Calculations on tetragonal CoNiZnSn (P4mm, #99) with DFT-PBE yield a heat of formation of 0.01 eV atom⁻¹.
Calculations on Sn2CSi (P3m1) with PET-MAD-S 1.6 (machine-learned potential) yield a heat of formation of 0.68 eV atom⁻¹.
With PET-MAD-S 1.6 (machine-learned potential), we obtain for one-dimensional long-period superstructure PdCu₃ (P4/mmm, #123) a heat of formation of -0.10 eV atom⁻¹.
Calculations on orthorhombic MgSiP₂ (Pna2₁, #33) with SevenNet-l3i5 (machine-learned potential) yield a heat of formation of -0.44 eV atom⁻¹.
With PET-OMAD-S (machine-learned potential), we obtain for monoclinic Sn₂Si₄C₅Ge (Cm, #8) a heat of formation of 0.25 eV atom⁻¹.
With PET-OMAD-S (machine-learned potential), we obtain for tetragonal AsPS₄ (I4̄, #82) a heat of formation of -0.04 eV atom⁻¹.
With vdW-DF-cx, we obtain for monoclinic HfSi₅N₈ (Pm, #6) (remark: doubtful: it includes the strain energy of another functional's geometry) a heat of formation of -1.19 eV atom⁻¹.
Calculations on orthorhombic Ta₇WCN₅ (Amm2, #38) with BLYP (remark: doubtful: it includes the strain energy of another functional's geometry) yield a heat of formation of -0.67 eV atom⁻¹.
With r2SCAN+rVV10, we obtain for hexagonal B₂NAs (P6̄m2, #187) a heat of formation of 0.62 eV atom⁻¹.
With DFT (LDA), we obtain for hexagonal Mg₂PCl (P6̄m2, #187) a heat of formation of -1.04 eV atom⁻¹.
With DFT-PBE, we obtain for tetragonal HfZr₂TiS₈ (P4̄2m, #111) a heat of formation of -1.33 eV atom⁻¹.
With DFT-PBE, we obtain for tetragonal Ca₂BiNbO₆ (P4/mmm, #123) a heat of formation of -2.13 eV atom⁻¹.
With DFT (LDA), we obtain for orthorhombic Zr₂RhGa (Pmmm, #47) (remark: doubtful: it includes the strain energy of another functional's geometry) a heat of formation of -0.63 eV atom⁻¹.
With DFT-PBEsol, we obtain for trigonal In₃PAs₂ (P3m1, #156) a heat of formation of -0.19 eV atom⁻¹.
With SevenNet-l3i5+D3(BJ) (machine-learned potential), we obtain for tetragonal Hf₂ZrTiS₈ (I4̄2m, #121) a heat of formation of -1.41 eV atom⁻¹.
With WC, we obtain for Ga3NPAs (Imm2) (remark: doubtful: it includes the strain energy of another functional's geometry) a heat of formation of -0.22 eV atom⁻¹.
With PBEsol+D3(BJ), we obtain for orthorhombic HAlO₂ (Pmmn, #59) a heat of formation of -2.34 eV atom⁻¹. Measurements on HAlO2 (boehmite, Cmcm) find a formation enthalpy of -985.3 kJ/mol, or -2.5531 eV/atom (298.15 K).
Calculations on monoclinic In₂GaAlO₆ (Cm, #8) with PBE+D3(BJ) (remark: doubtful: it includes the strain energy of another functional's geometry) yield a heat of formation of -1.89 eV atom⁻¹.
With DFT (LDA), we obtain for hexagonal TaReS₂Se₂ (P6̄m2, #187) a heat of formation of -0.65 eV atom⁻¹.
With DFT-PBEsol, we obtain for orthorhombic TlCl (Cmcm, #63) a heat of formation of -0.96 eV atom⁻¹. As measured, TlCl (Pm-3m) has a formation enthalpy of -204.1 kJ/mol (298 K).
With DFT-r2SCAN, we obtain for BaCaHf2O6 (P4/mmm) a heat of formation of -3.67 eV atom⁻¹.
Calculations on tetragonal Li₂TaNbO₆ (P4/m, #83) with MACE-MPA-0 (machine-learned potential) yield a heat of formation of -2.66 eV atom⁻¹.
Calculations on tetragonal Cs₂AuScI₆ (P4/mmm, #123) with PET-OMat-S (machine-learned potential) yield a heat of formation of -1.20 eV atom⁻¹.
Calculations on La2Ba2CuO6 (I4/mmm) with DFT-PBE yield a heat of formation of -2.48 eV atom⁻¹.